Computed values

Compound  Case  Method  Remark  E_reversed − E_initial (dopants fixed in place) [meV per formula unit]  Ps = ΔP/2 along the c axis [μC/cm²]
polar orthorhombic (Pca21) ZrO₂ with La on 12.5% of the cation sites and Nb on 12.5% of the cation sites  at zero stress, one Zr₂₄La₄Nb₄O₆₄ SQS realization, spatially uniform switching, roles of polar and spacer layers exchanged  DFT-PBEsol  not checked against measurements; the polar phase is strongly distorted  -7.2  39.5
Pca2_1 HfO₂:Si with 6.25% Si on the cation sublattice and 1.56% uncompensated O vacancies on the O sublattice  at zero stress, one Hf₃₀Si₂O₆₃ SQS realization, spatially uniform switching, roles of polar and spacer layers exchanged  DFT-r2SCAN  not checked against measurements  23.4  38.8
polar orthorhombic (Pca21) ZrO2 with Mo on 6.25% of the cation sites and compensating vacancies on 3.12% of the cation sites  stress-free, one quasi-random Zr29Mo2O64 cell, uniform polarization reversal with the polar and spacer layers swapping roles  DFT-PBEsol  not checked against measurements  9.1  56.6
polar orthorhombic (Pca21) HfO₂ with Ca on 3.12% of the cation sites and compensating vacancies on 1.56% of the O sites  Hf₃₁CaO₆₃ SQS (one configuration), (111) film strained biaxially by +2%, collective polarization reversal with role reversal of polar and spacer layers  DFT (LDA)  not checked against measurements  12.5  48.7
Pca2₁ Hf₀.₅Zr₀.₅O₂ with 6.25% Ti on the cation sites  (001) epitaxial film, biaxial strain of +3%, alloy modelled by one Hf₁₅Zr₁₅Ti₂O₆₄ SQS, spatially uniform switching via a tetragonal structure  r²SCAN+rVV10  not checked against measurements; the tetragonal structure is no minimum here, so the path may pass by others  3.1  37.1
Pca2₁ Hf₀.₅Zr₀.₅O₂ with 6.25% Si on the cation sites  Hf₁₅Zr₁₅Si₂O₆₄ SQS (one configuration), (111) film strained biaxially by 0%, collective polarization reversal with role reversal of polar and spacer layers  DFT-PBEsol  not checked against measurements  -1.8  42.5
o-HfO₂:Ce (Pca2₁, 6.25% of cations) with the dopants filling successive neighbouring cation planes stacked along [010]  mechanically free Hf₃₀Ce₂O₆₄ cell, single-domain switching, spacer layers turning polar and polar layers nonpolar  DFT-PBEsol  not checked against measurements  -0.1  52.0